Simulation summary

formula & symmetry & case & functional & result & experiment \\
\hline
M-type GdTaO4 & C2/c & Bi substituting for Gd, 1 in 4 & HSE06 hybrid DFT & computed maximum gap around the Fermi energy 4.897 eV; computed energy of the lowest unoccupied state relative to the highest occupied state 4.897 eV; net spin magnetic moment per cell 21 μ_B; largest local magnetic moment (spin contribution) 6.943 μ_B & - \\
La4Zr3O12 & R-3 & - & BLYP & computed maximum gap around the Fermi energy 3.991 eV; computed energy of the lowest unoccupied state relative to the highest occupied state 3.991 eV & - \\
CZTS & P-42c, #112 & - & HSE06 hybrid DFT & computed maximum gap around the Fermi energy 1.396 eV; computed energy of the lowest unoccupied state relative to the highest occupied state 1.396 eV & - \\
wurtzite zinc sulfide & - & tungsten incorporated on the zinc sublattice (W_Zn), 1 in every 18 substituted & DFT (PBEsol) & computed maximum gap around the Fermi energy 2.000 eV; computed energy of the lowest unoccupied state relative to the highest occupied state 0.048 eV & undoped ZnS (2H, P63mc): band gap = 3.91 eV (2 K, gap at Gamma) \\